[r²SCAN] Lu₃MgO (Pm3̄m), under biaxial strain of +3% in the (111) plane (remark: without LO-TO splitting): ω_max(Γ) = 327 cm-1
[HSE06+D3] CdPb₂I₆ (P3̄1m), external pressure of 1.5 GPa (remark: without LO-TO splitting): ω_max(Γ) = 125 cm-1
[rVV10] PbNiScLi (F4̄3m) (remark: without LO-TO splitting): ω_max(Γ) = 362 cm-1
[GGA-PBEsol] beta-V₂N: E_form = -1.12 eV/atom; vs lab value: formation enthalpy = -264.5 kJ/mol (298 K)